Simulation summary

Calculations on CdSn2Se3 (I4/mmm) with r²SCAN yield a formation energy of -0.48 eV per atom.
With HLE17, we obtain for Sr2CPNIBr (Pm) (remark: doubtful) an electron effective mass of 2.05 electron masses.
Calculations on pyrochlore Bi2Sn2O7 (+2% uniaxial strain along [110]) with revTPSS yield a median energy of the optical transitions of 5.985 eV, an energy relative to the unstrained cell of 3.141 meV/atom and a uniaxial stress, positive in tension of 3.753 GPa.
Calculations on W2Mo2NbCrC6 (Cm) (-3.6% biaxial strain in the (001) plane) with HISS yield a calculated band gap of 0.00 eV.
With HSE, we obtain for Bi2SeO6 (Cmce) (on the lattice of Bi2TeO6) a reflectance at 589 nm of 20.87 %, a refractive index at 589 nm of 2.682, an extinction coefficient at 589 nm of 0.007, a refractive index at 193 nm of 2.842 and an extinction coefficient at 193 nm of 1.020.
With r²SCAN, we obtain for Hf3TiTa4Si4 (Amm2) (-3% uniaxial strain along [010]) a density of states within about 0.4 eV of the Fermi level of 0.448 states/eV per atom, an energy relative to the unstrained cell of 18.64 meV/atom and a uniaxial stress, positive in tension of -11.77 GPa.
With TASK, we obtain for In3AlSbP2As (Ima2) (-1% biaxial strain in the (001) plane) a calculated band gap of 1.04 eV.
With r²SCAN, we obtain for CuTeAsSe (R3m) a hole mass (harmonic mean over directions) of 0.386 m_e.